According to HSE06 ΔSCF, an O atom (bonded to 2 Si at 1.62 to 1.63 Å with an angle of 146°; 4.3 Å from the defect's centre; 3.6 Å into the amorphous SiO2 from the interface) at an O vacancy (charge +2; 6.2 Å into the amorphous SiO2 from the interface) in a stack of interface model of monoclinic HfO2(001) on a-SiO2 (remark: atoms' shifts narrowly missed their lab check; one small model of the interface; includes a wider rearrangement of the stack; atoms move off their sites; not converged with the cell's size) has a change in the same atom's O 1s binding energy on introducing the defect of 0.68 eV. According to r²SCAN ΔSCF, the hydrogen-lanthanum pair (H_i–La_Zr) in monoclinic ZrO2 [#14] (charge -2, atom: O with 2 Zr at 1.99 to 2.12 Å, 1 La at 2.29 Å and 1 O at 2.44 Å, 2.3 Å from the defect) (remark: such values missed their lab check) has an O 1s XPS chemical shift vs. the equivalent site in the defect-free crystal of -0.85 eV, an O 1s BE shift referenced to the mean over O sites in the pristine host of -1.07 eV, an initial-state contribution to the O 1s core-level shift relative to the same site in the perfect crystal of -0.76 eV and a screening contribution to the O 1s binding-energy shift with respect to the corresponding site in the pristine crystal of -0.09 eV. According to HSE06 ΔSCF on r²SCAN geometries, the indium-indium pair (In_Ga–In_Ga) in beta-Ga2O3 (charge 0, on the Ga site with 6 O at 1.94 to 2.07 Å, atom: O with 3 Ga at 1.85 to 1.95 Å, 3.3 Å from the defect) (remark: such values missed their lab check) has an O 1s XPS chemical shift vs. the equivalent site in the defect-free crystal of 0.13 eV and an O 1s BE shift referenced to the mean over O sites in the pristine host of 0.26 eV. According to LAK ΔSCF on r²SCAN geometries, an O atom (neighbours Ga at 1.85 Å (which has 4 O), Zn at 1.96 Å (4 O), In at 2.17 Å (6 O), In at 2.43 Å (4 O); 3.01 Å from the defect) at an O vacancy with one H 2.5 Å away (charge -1; as H on metal; the missing O was bonded to 3 In and 1 Ga; the metals nearest to the vacant site are Ga at 1.6 Å, In at 2.1 Å, In at 2.2 Å, In at 2.4 Å and In at 3.6 Å) in amorphous In-Ga-Zn-O (In:Ga:Zn = 10:1:1) (remark: not checked against measurements; a learned potential made the glass; the structure isn't a minimum in HSE06; metals trap two of the electrons, and in HSE06 such forms are almost never as stable as charge +1; without the cell's charged background, about 0.2 eV higher per unit of positive charge) has a ΔE_B(O 1s) with respect to the pristine-film O average of 0.23 eV. At the HSE06 ΔSCF on r²SCAN+rVV10 geometries level, a surface O atom (bonded to 2 La, and to Ta of the adsorbate; 0.1 Å above the adsorbate-free surface's top heavy atom) beside the adsorbed product of the step O-H* + Ta(NMe2)5 → O-Ta(NMe2)4* + HNMe2 on hydroxylated hexagonal La2O3(0001), with 10.0 OH per nm² (coverage 0.83 per nm²) (remark: its lab check passed, but had no case like this; one of several forms of this termination; the surface is metastable, as it has a lower form; the substrate's O line converged slowly; the product may have lower forms; a little less sure, as it converged slowly) shows a binding energy offset of the oxygen 1s photoemission peak from the substrate's own peak of 0.80 eV. According to HSE06 ΔSCF, an O atom (bonded to 1 H at 0.97 Å, 1 Ga at 1.91 Å and 1 Zn at 1.92 Å; bonded to the added H; 1.5 Å into the amorphous InGa3Zn2O8 from the interface) at Al on Ga's site with added H (charge +1; 1.4 Å into the amorphous InGa3Zn2O8 from the interface) in a stack of amorphous HfO2 film on amorphous InGa3Zn2O8 (remark: atoms' shifts narrowly missed their lab check; one small model of the interface) has an O 1s core-level shift with respect to the mean binding energy in the interior of a-InGa3Zn2O8 without the defect of 1.15 eV. According to HSE06 ΔSCF, an O atom (bonded to 1 Ga at 1.95 Å, 1 Zn at 2.09 Å and 2 Hf at 2.24 to 2.27 Å; 2.8 Å from the defect's centre; 0.3 Å into the amorphous HfO2 from the interface) at a Zn vacancy with added H (charge +2; spin moment 1 μB; 2.5 Å into the amorphous InGaZn4O7 from the interface) in a stack of amorphous HfO2 film on amorphous InGaZn4O7 (remark: atoms' shifts narrowly missed their lab check; one small model of the interface; the mean of any spin-split line; includes a wider rearrangement of the stack; atoms move off their sites; the passivant doesn't stay bonded at the defect) has an O 1s core-level shift with respect to the mean binding energy in the interior of a-HfO2 without the defect of 0.60 eV. According to r²SCAN ΔSCF, an O atom (of a hydroxyl; neighbours Ga at 1.95 Å (which has 5 O), In at 2.16 Å (5 O); H at 0.975 Å; 0.98 Å from the defect) at interstitial H (charge +1; as a hydroxyl; nearest metals Ga at 2.4 Å, Ga at 2.4 Å, In at 2.8 Å, In at 2.9 Å and Ga at 3.0 Å) in amorphous InGaO_x (In/Ga = 1/1) (remark: a learned potential made the glass; includes a lasting rearrangement of the glass; without the cell's charged background, about 0.2 eV higher per unit of positive charge) has a ΔE_B(O 1s) with respect to the pristine-film O average of 1.18 eV. At the r²SCAN ΔSCF level, a scandium–oxygen divacancy (V_Sc–V_O) in cubic Sc2O3 [#206] (charge -3, on the Sc site with 6 O at 2.12 Å, atom: O with 3 Sc at 1.97 to 2.08 Å, 2.4 Å from the defect) (remark: such values missed their lab check) shows an O 1s binding energy shift with respect to the pristine bulk of -1.40 eV, an O 1s BE shift due to initial-state effects, relative to the perfect lattice of -1.32 eV and a final-state contribution to the O 1s core-level shift relative to the perfect crystal of -0.08 eV. At the LAK ΔSCF on r²SCAN geometries level, an O atom (neighbours Ga at 1.80 Å (which has 4 O), Ga at 1.86 Å (4 O), Zn at 2.05 Å (5 O); 3.01 Å from the defect) at an O vacancy (charge 0; the missing O was bonded to 1 In and 2 Ga; nearest metals Ga at 1.8 Å, In at 1.8 Å, Ga at 2.8 Å, Ga at 3.3 Å and Zn at 3.3 Å) in amorphous In-Ga-Zn-O (In:Ga:Zn = 1:3:2) (remark: not checked against measurements; a learned potential made the glass) shows a ΔE_B(O 1s) with respect to the pristine-film O average of -0.86 eV. According to RPBE ΔSCF on r²SCAN+rVV10 geometries, an O atom (in C9H21O3Ti; bonded to C and Ti, and to Ti of the surface; one of 3 alike) of the adsorbed product of the step Ti(OiPr)4 → Ti(OiPr)3* + OiPr* on clean TiN(100) slab (adsorbate coverage of 0.86 per nm²) (remark: not checked against measurements; not fully relaxed in its magnetic state; the product may have lower forms; the hole is probably overscreened in this small cell) has a core-level O 1s binding-energy shift (relative to O bonded to C and Ti in gaseous Ti(OiPr)4, after adding the adsorbate-free surface's work function) of -1.34 eV. According to r²SCAN ΔSCF on HSE06 geometries, an O atom (bonded to 2 Al at 1.76 to 1.79 Å and 1 Ga at 2.06 Å; 2.5 Å from the defect's centre; 1.1 Å into the amorphous Al2O3 from the interface at the Ga face (0001) of Al0.25Ga0.75N) at an O vacancy (charge +2; 3.0 Å into the amorphous Al2O3 from the interface at the Ga face (0001) of Al0.25Ga0.75N) in a stack of Al2O3/Al0.25Ga0.75N(0001) (remark: atoms' shifts narrowly missed their lab check; one small model of the interface; the glass has partly ordered) has a change in the same atom's O 1s binding energy on introducing the defect of 1.54 eV.